DFT results

PBEsol on HSE06 geometries predicts that a regular Si-Si bond with added N (charge 0; spin moment 1 μB; 1.2 Å into the Si from the interface; nearest its centre are N at 0.1 Å, Si at 1.6 Å and Si at 1.6 Å) in a stack of crystalline Si(001) with a nitrided SiO2 overlayer (remark: atoms' shifts narrowly missed their lab check; one small model of the interface) has an initial-state contribution to the defect-induced Si 2p binding-energy shift of an atom 3.2 Å from the defect's center of 0.01 eV, an initial-state contribution to the defect-induced Si 2p binding-energy shift of an atom 3.3 Å from the defect's center of 0.04 eV, an initial-state ΔBE(Si 2p) due to the defect (single atom, lower ΔBE of 2 site types 3.4 Å from defect center) of -0.10 eV, an initial-state Si 2p core-level shift (CLS) in binding energy due to the defect for a single atom at 3.4 Å from its centre (higher in value of 2 inequivalent sites there) of 0.04 eV, an initial-state contribution to the defect-induced Si 2p binding-energy shift of an atom 3.8 Å from the defect's center of -0.01 eV and an initial-state contribution to the defect-induced N 1s binding-energy shift of an atom 4.0 Å from the defect's center of -0.04 eV. PBEsol on HSE06 geometries gives an N vacancy (charge +1; 4.6 Å into the amorphous Si2N2O from the interface; nearest its centre are N at 1.5 Å, Si at 1.7 Å and Si at 1.9 Å) in a stack of Si2N2O film on the Si(001) substrate (remark: atoms' shifts narrowly missed their lab check; one small model of the interface) an initial-state contribution to the defect-induced Si 2p binding-energy shift of an atom 3.2 Å from the defect's center of 0.53 eV, an initial-state contribution to the defect-induced N 1s binding-energy shift of an atom 3.3 Å from the defect's center of 0.31 eV, an initial-state ΔBE(N 1s) due to the defect (single atom, lower ΔBE of 2 site types 3.4 Å from defect center) of -0.15 eV, an initial-state N 1s core-level shift (CLS) in binding energy due to the defect for a single atom at 3.4 Å from its centre (higher in value of 2 inequivalent sites there) of 0.60 eV and an initial-state contribution to the defect-induced Si 2p binding-energy shift of an atom 3.4 Å from the defect's center of 0.44 eV. PBEsol on HSE06 geometries gives an O vacancy (charge 0; 2.1 Å into the amorphous SiO2 from the SiO2/HfO2 interface nearest the channel's upper face; nearest its centre are Si at 1.3 Å, Si at 1.3 Å and O at 2.2 Å) in a stack of Si(001)/SiO2/HfO2 stack (remark: atoms' shifts narrowly missed their lab check; one small model of the interface) an initial-state contribution to the defect-induced Si 2p binding-energy shift of an atom 3.7 Å from the defect's center of -0.06 eV, a defect-induced O 1s core-level binding energy shift (initial-state approximation, mean of 2 atoms at 3.8 Å from the defect centre) of 0.00 eV and an initial-state contribution to the defect-induced Si 2p binding-energy shift of an atom 3.8 Å from the defect's center of 0.04 eV. PBEsol on HSE06 geometries predicts that a Si vacancy (charge +2; 2.2 Å into the 4H-SiC from the interface; nearest its centre are C at 0.5 Å, C at 1.6 Å and C at 1.6 Å) in a stack of SiO2 on 4H-SiC(11-20) (remark: atoms' shifts narrowly missed their lab check; one small model of the interface; includes a wider rearrangement of the stack; atoms move off their sites) has an initial-state Si 2p core-level shift (CLS) in binding energy due to the defect for a single atom at 3.2 Å from its centre (higher in value of 2 inequivalent sites there) of 2.24 eV and an initial-state contribution to the defect-induced C 1s binding-energy shift of an atom 3.2 Å from the defect's center of 0.96 eV. PBEsol on HSE06 geometries predicts that an O vacancy (charge 0; 2.7 Å into the amorphous SiO2 from the interface at the N face (000-1) of GaN; nearest its centre are Si at 0.9 Å, Si at 1.7 Å and O at 1.8 Å) in a stack of GaN/SiO2 heterostructure formed on the polar surfaces of GaN (remark: atoms' shifts narrowly missed their lab check; one small model of the interface) has an initial-state contribution to the defect-induced Si 2p binding-energy shift of an atom 0.9 Å from the defect's center of 0.31 eV, an initial-state contribution to the defect-induced Si 2p binding-energy shift of an atom 1.7 Å from the defect's center of -0.04 eV, an initial-state contribution to the defect-induced O 1s binding-energy shift of an atom 1.8 Å from the defect's center of 0.33 eV, an initial-state contribution to the defect-induced O 1s binding-energy shift of an atom 2.3 Å from the defect's center of 1.60 eV, an initial-state ΔBE(O 1s) due to the defect (single atom, lower ΔBE of 2 site types 2.4 Å from defect center) of 0.25 eV and an initial-state O 1s core-level shift (CLS) in binding energy due to the defect for a single atom at 2.4 Å from its centre (higher in value of 2 inequivalent sites there) of 0.59 eV. PBEsol on HSE06 geometries predicts that an N vacancy (charge -1; 5.1 Å into the amorphous Si3N4 from the interface at the Ga face (0001) of GaN; nearest its centre are Si at 1.7 Å, Si at 2.0 Å and N at 2.7 Å) in a stack of GaN/Si3N4 heterostructure formed on the polar surfaces of GaN (remark: atoms' shifts narrowly missed their lab check; one small model of the interface; includes a wider rearrangement of the stack; atoms move off their sites; a lower structure may be missing) has an initial-state contribution to the defect-induced Si 2p binding-energy shift of an atom 3.0 Å from the defect's center of -0.91 eV, a change in N 1s binding energy on introducing the defect (initial-state model, single-atom value, 3rd highest among 3 kinds of site 3.1 Å from the defect centre) of -0.80 eV, an initial-state ΔBE(N 1s) due to the defect (single atom, 2nd highest ΔBE of 3 site types 3.1 Å from defect center) of -0.52 eV, a defect-induced N 1s core-level binding energy shift (initial-state approximation, single atom at 3.1 Å from the defect centre, highest-valued of 3 groups there) of -0.41 eV, an initial-state contribution to the defect-induced Si 2p binding-energy shift of an atom 3.1 Å from the defect's center of -0.55 eV and an initial-state contribution to the defect-induced N 1s binding-energy shift of an atom 3.2 Å from the defect's center of -0.32 eV. PBEsol on HSE06 geometries gives an N dangling bond (backed by two Si) with Se in place of the N (charge -2; 3.7 Å into the amorphous Si3N4 from the interface; nearest its centre are Se at 0.0 Å, Si at 2.4 Å and Si at 2.4 Å) in a stack of SiO2 on Si3N4 (remark: atoms' shifts narrowly missed their lab check; one small model of the interface; atoms move off their sites) an initial-state Si 2p core-level shift (CLS) in binding energy due to the defect for a single atom at 3.8 Å from its centre (higher in value of 2 inequivalent sites there) of -1.04 eV and an initial-state contribution to the defect-induced N 1s binding-energy shift of an atom 3.8 Å from the defect's center of -0.83 eV.